{"formula": "MgO", "sg": "Fm-3m", "xc": "the RPA on a surface (on PBE's orbitals, with r2SCAN's relaxation)", "surface formation energy calculated within the random-phase approximation (RPA) [J/m²]": 1.08}